wurtzite ZnO, F substituting for O neighboring N substituting for O, in its lowest form at each charge by r2SCAN (remark: not checked against measurements) -> P_min (q = 0), lowest principal value of the elastic dipole tensor Pij (P > 0 for expansion) 4.3 eV, intermediate principal elastic dipole component, charge 0 (sign convention: positive = expansive) 4.6 eV, elastic dipole tensor, max. principal value (q = 0, > 0 for expansion) 5.2 eV
wurtzite GaN in P6₃mc, Be substituting for Ga, in its lowest form at each charge by HSE06 (remark: not checked against measurements) -> P_min (q = -1, EF at VBM), lowest principal value of the elastic dipole tensor Pij (P > 0 for expansion) -9.5 eV, intermediate principal value of the elastic dipole tensor (positive = expansive) for charge state -1, Fermi level at the VBM -9.5 eV, largest eigenvalue of the defect force-dipole tensor at charge -1, with the Fermi level at the valence band edge (positive when the defect expands the lattice) -7.0 eV
alpha-quartz SiO₂ in P3₂21, O monovacancy neighboring H in an interstitial position, in its lowest form at each charge by r2SCAN (remark: not checked against measurements) -> P_min (q = +1, EF at VBM), lowest principal value of the elastic dipole tensor Pij (P > 0 for expansion) -4.8 eV, intermediate principal value of the elastic dipole tensor (positive = expansive) for charge state +1, Fermi level at the VBM -1.5 eV, largest eigenvalue of the defect force-dipole tensor at charge +1, with the Fermi level at the valence band edge (positive when the defect expands the lattice) 2.7 eV
beta-Ga₂O₃, Hf substituting for Ga, in its lowest form at each charge by DD-r2SCAN (remark: not checked against measurements) -> P_min (q = +1, EF at VBM), lowest principal value of the elastic dipole tensor Pij (P > 0 for expansion) 8.9 eV, intermediate principal value of the elastic dipole tensor (positive = expansive) for charge state +1, Fermi level at the VBM 10.6 eV, largest eigenvalue of the defect force-dipole tensor at charge +1, with the Fermi level at the valence band edge (positive when the defect expands the lattice) 10.9 eV
hexagonal La₂O₃, Co substituting for La, in its lowest form at each charge by r2SCAN (remark: the supercell may bias an open shell's anisotropy; not checked against measurements) -> P_min (q = -1, EF at VBM), lowest principal value of the elastic dipole tensor Pij (P > 0 for expansion) -5.1 eV, intermediate principal value of the elastic dipole tensor (positive = expansive) for charge state -1, Fermi level at the VBM -4.9 eV, largest eigenvalue of the defect force-dipole tensor at charge -1, with the Fermi level at the valence band edge (positive when the defect expands the lattice) -0.7 eV
monoclinic HfO₂, Na substituting for Hf, in its lowest form at each charge by r2SCAN (remark: not checked against measurements) -> P_min (q = -3, EF at VBM), lowest principal value of the elastic dipole tensor Pij (P > 0 for expansion) 5.8 eV, intermediate principal value of the elastic dipole tensor (positive = expansive) for charge state -3, Fermi level at the VBM 7.8 eV, largest eigenvalue of the defect force-dipole tensor at charge -3, with the Fermi level at the valence band edge (positive when the defect expands the lattice) 20.1 eV
beta-Si₃N₄ in P6₃/m, C substituting for Si, in its lowest form at each charge by DD-r2SCAN (remark: not checked against measurements) -> P_min (q = -2, EF at VBM), lowest principal value of the elastic dipole tensor Pij (P > 0 for expansion) -8.5 eV, intermediate principal value of the elastic dipole tensor (positive = expansive) for charge state -2, Fermi level at the VBM -6.8 eV, largest eigenvalue of the defect force-dipole tensor at charge -2, with the Fermi level at the valence band edge (positive when the defect expands the lattice) 6.9 eV
B20 CoSi in P2₁3, Al substituting for Co by r2SCAN (remark: not checked against measurements) -> minimum principal component of the elastic dipole tensor (positive = expansive) 9.4 eV, P2, elastic dipole tensor eigenvalue with P1 ≤ P2 ≤ P3 (positive for expansion) 9.4 eV, highest principal component of the elastic dipole tensor, P_max (positive for expansion of the host) 13.3 eV
4H-SiC, C on the Si site neighboring O substituting for C, in its lowest form at each charge by DD-r2SCAN (remark: not checked against measurements) -> P_min (q = 0), lowest principal value of the elastic dipole tensor Pij (P > 0 for expansion) -20.2 eV, intermediate principal elastic dipole component, charge 0 (sign convention: positive = expansive) -19.0 eV, elastic dipole tensor, max. principal value (q = 0, > 0 for expansion) 5.1 eV
ZrSiO4 in I41/amd, vacancy of Zr next to interstitial H, in its lowest form at each charge by DD-r2SCAN (remark: not checked against measurements) -> P_min (q = -1, EF at VBM), lowest principal value of the elastic dipole tensor Pij (P > 0 for expansion) -2.9 eV, intermediate principal value of the elastic dipole tensor (positive = expansive) for charge state -1, Fermi level at the VBM 9.2 eV, largest eigenvalue of the defect force-dipole tensor at charge -1, with the Fermi level at the valence band edge (positive when the defect expands the lattice) 13.9 eV
sapphire (Al₂O₃), N substituting for O neighboring an Al monovacancy, in its lowest form at each charge by HSE06 (remark: the supercell may bias an open shell's anisotropy; not checked against measurements) -> P_min (q = -3, EF at VBM), lowest principal value of the elastic dipole tensor Pij (P > 0 for expansion) 2.1 eV, intermediate principal value of the elastic dipole tensor (positive = expansive) for charge state -3, Fermi level at the VBM 20.5 eV, largest eigenvalue of the defect force-dipole tensor at charge -3, with the Fermi level at the valence band edge (positive when the defect expands the lattice) 22.4 eV
quartz-type GeO₂, Cl substituting for O neighboring an O monovacancy, in the lowest form on its migration path by r2SCAN (remark: a rival form or path lies close; not checked against measurements) -> P_min (q = +1, EF at VBM), lowest principal value of the elastic dipole tensor Pij (P > 0 for expansion) -3.2 eV, intermediate principal value of the elastic dipole tensor (positive = expansive) for charge state +1, Fermi level at the VBM 0.9 eV, largest eigenvalue of the defect force-dipole tensor at charge +1, with the Fermi level at the valence band edge (positive when the defect expands the lattice) 3.6 eV
Ga1 In1 O4 Zn1 in P2/m, Li in an interstitial position, with its cations ordered, in the lowest form on its migration path by PBEsol (remark: a rival form or path lies close; not checked against measurements) -> P_min (q = +1, EF at VBM), lowest principal value of the elastic dipole tensor Pij (P > 0 for expansion) 2.9 eV, intermediate principal value of the elastic dipole tensor (positive = expansive) for charge state +1, Fermi level at the VBM 4.7 eV, largest eigenvalue of the defect force-dipole tensor at charge +1, with the Fermi level at the valence band edge (positive when the defect expands the lattice) 9.7 eV
diamond cubic Si, N–vacancy pair, in its lowest form at each charge by DD-r2SCAN (remark: the spin is unsure) -> P_min (q = -1, EF at VBM), lowest principal value of the elastic dipole tensor Pij (P > 0 for expansion) -42.9 eV, intermediate principal value of the elastic dipole tensor (positive = expansive) for charge state -1, Fermi level at the VBM -23.7 eV, largest eigenvalue of the defect force-dipole tensor at charge -1, with the Fermi level at the valence band edge (positive when the defect expands the lattice) -7.6 eV
bixbyite In₂O₃ in Ia3̄, Li substituting for In, in its lowest form at each charge by HSE06 (remark: not checked against measurements) -> P_min (q = 0), lowest principal value of the elastic dipole tensor Pij (P > 0 for expansion) -9.3 eV, intermediate principal elastic dipole component, charge 0 (sign convention: positive = expansive) -1.6 eV, elastic dipole tensor, max. principal value (q = 0, > 0 for expansion) 1.9 eV
monoclinic ZrO₂ in P2₁/c, Si substituting for Zr neighboring an O monovacancy, in its lowest form at each charge by HSE06 (remark: not checked against measurements) -> P_min (q = +2, EF at VBM), lowest principal value of the elastic dipole tensor Pij (P > 0 for expansion) -15.8 eV, intermediate principal value of the elastic dipole tensor (positive = expansive) for charge state +2, Fermi level at the VBM -5.3 eV, largest eigenvalue of the defect force-dipole tensor at charge +2, with the Fermi level at the valence band edge (positive when the defect expands the lattice) 11.4 eV